{"formula": "gaseous HfCl3(OMe)⁺", "case": "doublet, cation of: trichloro(methoxo)hafnium", "xc": "ωB97X-D3(BJ)", "charge on the Hf atom from Hirshfeld population analysis (HPA) [e]": 0.82, "partial charge per Cl atom (Hirshfeld) [e]": -0.08, "methoxy group Hirshfeld charge q(OMe) [e]": 0.42, "Hf Hirshfeld spin population": 0.01, "Hirshfeld spin density on each chlorine atom": 0.02, "Hirshfeld spin pop. on OMe": 0.95}
{"formula": "elementary step CH2CH* + * → CH2* + CH* on Ru(10-15)", "xc": "harmonic transition-state theory on rev-vdW-DF2", "remark": "this method missed its lab check on barriers", "log10 of the forward rate coefficient in s⁻¹ at 200 °C": 1.7, "log10 of the forward rate coefficient in s⁻¹ at 300 °C": 3.8, "log10 of the forward rate coefficient in s⁻¹ at 400 °C": 5.2, "log10 of the reverse rate constant in s⁻¹ at 300 °C, per site at unit coverages": -0.2}
{"formula": "a-Si3N4 surface bearing 4.3 NH2 groups and 4.3 NH groups per nm²", "case": "reaction CHO2* + H* → H2 + CO2* at a full inhibitor layer of HCOOH (bound by HCOOH + NH2* → CHO2* + NH3; 4.3 per nm²), 1.16 nm² cell", "xc": "transition-state theory on r2SCAN+rVV10", "remark": "this method missed its lab check on layers' densities and losses; its edge-sharing tetrahedra may be unusually reactive; one patch of a glass that a learned potential made; the loss may only thin the layer; the slab has a lower form", "lg(r_net / s⁻¹) per site, competing pathways excluded, T = 150 °C": -28.2, "lg(r_net / s⁻¹) per site, competing pathways excluded, T = 250 °C": -20.2, "lg(r_net / s⁻¹) per site, competing pathways excluded, T = 350 °C": -14.8, "lg(r_net / s⁻¹) per site, competing pathways excluded, T = 450 °C": -10.8}
{"formula": "an O vacancy with added 2 F near the interface of amorphous HfO2 on amorphous InGaZn4O7", "case": "1.8 Å into the amorphous InGaZn4O7 from interface 1", "xc": "hybrid DFT (HSE06)", "remark": "one site in one model; a lower structure may be missing; not checked against measurements", "binding energy of 2 F atoms relative to separate interstitials 6.1 Å into amorphous InGaZn4O7 (positive if bound), Fermi level at the amorphous InGaZn4O7 valence-band edge [eV]": 1.02, "binding energy relative to 2 separated F interstitials 6.1 Å deep in amorphous InGaZn4O7 (positive for binding), with the Fermi level at the a-InGaZn4O7 midgap [eV]": 1.02, "interstitial-F binding energy (positive if bound) relative to 2 separate F_i 6.1 Å into amorphous InGaZn4O7, Fermi energy at the a-InGaZn4O7 CBM [eV]": 1.02}
{"formula": "hexagonal tungsten monocarbide (WC)", "sg": "P-6m2", "case": "free-standing (0001) nanofilm (thickness 1.28 nm), 9 atomic layers, both faces W-terminated, 300 K, current along [1-100]", "xc": "PBEsol on rescaled r2SCAN geometries", "remark": "not checked against measurements", "width-normalized ballistic conductance at ΔEF = -0.2 eV [G₀/nm]": 7.90, "width-normalized ballistic conductance at ΔEF = -0.1 eV [G₀/nm]": 7.50, "width-normalized ballistic conductance at ΔEF = +0.1 eV [G₀/nm]": 6.84, "width-normalized ballistic conductance at ΔEF = +0.2 eV [G₀/nm]": 6.66}
{"formula": "bare anatase TiO2(101)", "case": "etch step Br2(g) → Br (on 1 O) + Br (on 1 Ti) (Br2 breaking its Br-Br bond), 1.16 nm² cell", "xc": "r2SCAN+rVV10", "TS bond distance of the Br–Br bond cleaved in the reaction [Å]": 3.06}
{"formula": "reaction SiF(SH)(g) + e⁻ → SiF(g) + SH⁺(g) + 2e⁻", "xc": "r2SCAN-D4//ωB97X-D3(BJ)", "remark": "not checked against measurements", "thermochemical threshold at 0 K [eV]": 14.10}
{"formula": "amorphous In-Ga-Zn-O (In:Ga:Zn = 3:1:1)", "case": "Zn atom (bonded to 4 O at 1.91 to 2.03 Å) (the higher in coupling of 2 such), defect-free, quenched sample 1", "xc": "LAK on r2SCAN geometries", "remark": "such values missed their lab check; a learned potential made the glass; the sign means little, as η is near 1", "⁶⁷Zn C_Q [MHz]": -15.7}
{"formula": "dissociation of gas-phase WCl4(OH)⁺ into WCl3(OH)⁺ and Cl", "xc": "ωB97M-V//ωB97X-D3(BJ)", "remark": "not checked against measurements", "E_diss at 0 K [eV]": 2.31}
{"formula": "clean (110) facet of Mo", "case": "reaction tBuCOOH → C5H9O* + O* + H* (in which further bonds part too; tBuCOOH = pivalic acid), 1.12 nm² cell, gas at 10 Pa", "xc": "transition-state theory on rev-vdW-DF2//r2SCAN+rVV10", "remark": "this method missed its lab check on sticking probabilities; other bonds change too", "log10(k_−1/s⁻¹) for the reverse step at 250 °C": -14.3}
{"formula": "bond-breaking step that turns adsorbed CH3CHCH2 into adsorbed CH2CHCH2 plus hydrogen adatom on Al/Co-terminated CoAl(110)", "xc": "rev-vdW-DF2", "remark": "not checked against measurements", "reaction energy E_rxn, non-interacting separate adsorbates [eV]": -0.22}
{"formula": "amorphous In-Ga-Zn oxide (In:Ga:Zn = 1:1:4)", "case": "O atom (neighbours Zn at 1.96 Å (which has 4 O), In at 2.07 Å (5 O), In at 2.08 Å (5 O)), defect-free, quenched sample 4, 1 eV broadening, energy scale calibrated to ZnO's measured peak", "xc": "r2SCAN with half a core hole", "remark": "such values missed their lab check; a learned potential made the glass", "O K-edge absorption onset at a cross section of 0.25 Mb [eV]": 531.04, "O K-edge XAS centroid (528–548 eV) [eV]": 538.25, "O K-edge NEXAFS peak position (1st of 4) [eV]": 535.1, "energy position of oxygen K-edge XANES peak 2 of 4 [eV]": 539.3, "position of the 3rd of 4 oxygen K-edge X-ray absorption peaks [eV]": 543.8, "location of the 4th of 4 maxima in the O K-edge absorption cross-section [eV]": 546.5}
{"formula": "amorphous InGaZnO4", "case": "O atom (neighbours Ga at 1.80 Å (which has 4 O), Zn at 1.99 Å (4 O), Zn at 2.04 Å (5 O)), defect-free, quenched sample 1, rearranged to a lower form, 1 eV broadening, energy scale calibrated to ZnO's measured peak", "xc": "r2SCAN with a full core hole", "remark": "not checked against measurements; a learned potential made the glass", "maximum cross section σ_max of the sole O K-edge absorption peak [Mb]": 1.00}
{"formula": "gas-phase dissociative electron attachment e⁻ + SiPh(OMe) → Si(OMe)⁻ + Ph", "xc": "CCSD(T)//ωB97X-D3(BJ)", "remark": "not checked against measurements", "thermochemical threshold at 0 K [eV]": 3.26}
{"formula": "gaseous ZnMe(NiPr2)", "case": "name: (diisopropylamido)(methyl)zinc", "xc": "B2GP-PLYP-D3(BJ)//ωB97X-D3(BJ)", "remark": "not checked against measurements; the ion is at best metastable", "adiabatic EA [eV]": -0.45, "anion VDE [eV]": 0.50}
{"formula": "dissociation of adsorbed WCl6 into WCl5* and Cl* on Si-terminated t-WSi2(112) (tetragonal)", "xc": "harmonic transition-state theory on optB88-vdW//rev-vdW-DF2", "remark": "the same calculation in rev-vdW-DF2 missed its lab check on barriers; the barrier may be too low, as DFT didn't follow the whole path", "log10 of the forward rate coefficient in s⁻¹ at 200 °C": 12.3, "log10 of the forward rate coefficient in s⁻¹ at 300 °C": 12.4, "log10 of the forward rate coefficient in s⁻¹ at 400 °C": 12.4, "log10 of the reverse rate constant in s⁻¹ at 300 °C, per site at unit coverages": 0.1, "log10 of the reactive sticking coefficient at 300 °C": 0.0}
{"formula": "amorphous SiO2 with 4.1 OH/nm²", "case": "HfCl4 adsorbed on a full inhibitor layer of bis(dimethylamino)dimethylsilane (bound by SiMe2(NMe2)2 + H* → SiC4H12N* + C2H7N; 2.1 per nm²), 1.45 nm² cell", "xc": "transition-state theory on ωB97M-V//r2SCAN+rVV10", "remark": "not checked against measurements; one patch of a glass that a learned potential made; the slab has a lower form; with estimated vibrations", "Ea(molecular desorption, 250 °C) in the Arrhenius rate law [eV]": 1.36, "log10 of the first-order rate constant for molecular desorption in s⁻¹ at 150 °C": 1.8, "log10 of the first-order rate constant for molecular desorption in s⁻¹ at 250 °C": 4.9, "log10 of the first-order rate constant for molecular desorption in s⁻¹ at 350 °C": 7.0}
{"formula": "H_Al defect 4.2 Å beneath the Al/Ni-terminated (110) surface of NiAl", "case": "H sits at the side of the vacancy, whose formation is included", "xc": "rev-vdW-DF2", "h_H above the clean-surface top atomic plane [Å]": -3.02, "displacement Δr of H from its nominal lattice site [Å]": 1.15, "H–Ni nearest-neighbour distance [Å]": 1.63, "H Bader charge [e]": -0.26, "maximum host-atom displacement Δr_max [Å]": 0.07}
{"formula": "pristine TiN(100)", "case": "C atom (bonded to 3 H and C) of intact adsorbed EtCOOH, coverage 0.86 per nm²", "xc": "r2SCAN ΔSCF on r2SCAN+rVV10 geometries", "remark": "its lab check passed, but had no case like this; at best metastable, as a reacted form is lower; the hole is probably overscreened in this small cell; a charge-transfer final state, so the main line may lie higher", "C 1s core-electron binding energy (CEBE) from EF on a scale anchored to one measured line [eV]": 286.83}
{"formula": "gas-phase reaction HfEt(OMe)3 → HfH(OMe)3 + C2H4", "xc": "transition-state theory on PBE0-D3(BJ)", "remark": "not checked against measurements", "log10 of the HPL rate constant k∞ in s⁻¹ at 200 °C": -3.9, "log10 of the HPL rate constant k∞ in s⁻¹ at 300 °C": -1.0, "log10 of the HPL rate constant k∞ in s⁻¹ at 400 °C": 1.2}
{"formula": "short-circuited Mo(110)/Hf0.5Zr0.5O2(001)/Mo(110) capacitor with a polar Pca2_1 film", "case": "8 cation planes thick, ordered alloy, bcc Mo strained to fit the film, abrupt single-domain model, polarization counted from cubic fluorite, with 1/2 O removed and 1/2 F added for each outermost cation at its top interface, polarized toward the top interface", "xc": "r2SCAN+rVV10", "remark": "not checked against measurements", "out-of-plane polarisation at the film centre normalised to the bulk value [%]": 100}
{"formula": "gaseous GeCl3(acac)⁺", "case": "doublet, rearranged, cation of: (acetylacetonato)trichlorogermane", "xc": "ωB97X-D3(BJ)", "minimum Ge-Cl distance [Å]": 2.070, "minimum Ge-O distance [Å]": 1.889}
{"formula": "pristine RuAl(110)", "case": "surface Ru atom (bonded to H, 6 Al and 4 Ru, and to C and In of the adsorbate; 0.2 Å above the adsorbate-free surface's top heavy atom; one of 2 alike) beside intact adsorbed InMe3, coverage 1.00 per nm²", "xc": "RPBE ΔSCF on r2SCAN+rVV10 geometries", "remark": "its lab check passed, but had no case like this; at best metastable, as a reacted form is lower", "XPS chemical shift of Ru 3d5/2 from the substrate component [eV]": 0.23}
{"formula": "clean Cu(100) single-crystal surface", "case": "ordered monolayer of the carboxylic acid C13H26O2 (R-COOH → RCOO* + ½ H2, R = dodecyl)", "xc": "optB88-vdW on rev-vdW-DF2 geometries", "remark": "not checked against measurements; a small difference, which magnifies errors", "energy change per molecule added on taking the packing density from 3.94 to 4.51 per nm² (negative if energy is released) [eV]": -2.4, "energy change per molecule added on taking the packing density from 4.51 to 5.26 per nm² (negative if energy is released) [eV]": -2.6}
{"formula": "amorphous In-Ga-Zn-O (In:Ga:Zn = 2:3:1)", "case": "In atom (neighbours O at 2.09, 2.13, 2.14, 2.15 and 2.30 Å; nearest metal Ga at 3.18 Å; 4.09 Å from the defect) at an O vacancy (charge +1; the missing O was bonded to 1 In and 2 Ga; nearest metals Ga at 1.7 Å, In at 2.1 Å, Ga at 2.6 Å, Ga at 2.6 Å and Ga at 3.4 Å)", "xc": "LAK on r2SCAN geometries", "remark": "not checked against measurements; a learned potential made the glass; the isotropic part lacks core polarization; this form is never the stable one in HSE06", "A_iso(¹¹⁵In) [MHz]": 24.1, "A_min(¹¹⁵In) (hyperfine principal value of smallest magnitude) [MHz]": 23.6, "¹¹⁵In A-tensor principal value (middle by absolute value) [MHz]": 23.8, "largest-magnitude eigenvalue of the In-115 hyperfine matrix [MHz]": 24.8}
{"formula": "Ta(CH3)2Cl2* + CH3* formation from Ta(CH3)3Cl2* on the (10-11) plane of ε-TaN with a terminating N layer", "xc": "harmonic transition-state theory on r2SCAN+rVV10//rev-vdW-DF2", "remark": "the same calculation in rev-vdW-DF2 missed its lab check on barriers; it probably has a faster way to split; further bonds break past the saddle", "log10 of the forward rate coefficient in s⁻¹ at 200 °C": 12.8, "log10 of the forward rate coefficient in s⁻¹ at 300 °C": 12.8, "log10 of the forward rate coefficient in s⁻¹ at 400 °C": 12.9, "log10 of the reverse rate constant in s⁻¹ at 300 °C, per site at unit coverages": 1.7, "log10 of the reactive sticking coefficient at 300 °C": 0.0}
{"formula": "amorphous In-Ga-Zn-O (In:Ga:Zn = 10:1:1)", "case": "In atom (with a share of the trapped electrons; neighbours O at 2.19, 2.23, 2.27, 2.34 and 2.53 Å; nearest metal In at 2.77 Å; 3.47 Å from the defect) at interstitial H (charge -1; as a hydroxyl; nearest metals In at 2.5 Å, In at 2.6 Å, In at 2.8 Å, In at 2.8 Å and Zn at 3.4 Å)", "xc": "DFT (r2SCAN)", "remark": "such values missed their lab check, which had only other elements; a learned potential made the glass; it may ionize in a larger cell; metals trap two of the electrons, and in HSE06 such forms are almost never as stable as charge +1", "C_Q(¹¹⁵In) [MHz]": -170, "electric-field-gradient (EFG) asymmetry η": 0.71}
{"formula": "gas-phase reaction La(OH)3 → La(OH)2 + OH", "xc": "a collision-limit estimate on ωB97M(2)//PBE0-D3(BJ)", "remark": "not checked against measurements", "log10 of the upper-bound first-order rate constant (s⁻¹) in the high-pressure limit at 200 °C": -37.9, "log10 of the upper-bound first-order rate constant (s⁻¹) in the high-pressure limit at 300 °C": -28.3, "log10 of the upper-bound first-order rate constant (s⁻¹) in the high-pressure limit at 400 °C": -21.5}
{"formula": "Br–Pd pair (neutral atoms, isolated)", "case": "lowest electronic state found, relative to the separate atoms", "xc": "scalar-relativistic r2SCAN", "remark": "not checked against measurements", "interaction energy at a separation of 2.2 Å [eV]": -2.751}
{"formula": "gas-phase dissociative electron attachment e⁻ + GaMe2(OiPr) → GaMe2 + OiPr⁻", "xc": "B2GP-PLYP-D3(BJ)//ωB97X-D3(BJ)", "remark": "not checked against measurements", "thermochemical threshold at 0 K [eV]": 2.45}
{"formula": "zinc-blende SiGe", "sg": "F-43m", "case": "Re on Si's site, an ordered alloy, net spin 1 μB at charge 0 and 0 μB at charge -1", "xc": "DFT (r2SCAN)", "remark": "from an extrapolated curve; such barriers missed their lab check, and real ones can be far lower", "classical hole capture barrier at charge -1 from the configuration coordinate diagram [eV]": 0.26}
{"formula": "clean Cu2O(111)", "case": "ordered monolayer of the phosphonic acid C6H6F9O3P (R-PO(OH)2 → RPO3H* + H*, R = 1H,1H,2H,2H-perfluorohexyl, H* on a surface anion)", "xc": "BEEF-vdW on rev-vdW-DF2 geometries", "remark": "this kind of calculation missed its lab check; a non-stoichiometric surface may be more stable; at one density or more, includes a rearrangement of the surface; at one density or more, a proton has passed between the heads, so the equation gives their average form; at one density or more, protons moved, so the layer isn't quite the equation's product", "coverage Γ of lowest E per molecule (tested at 1.61, 2.15 and 3.23) [molecules/nm²]": 3.23}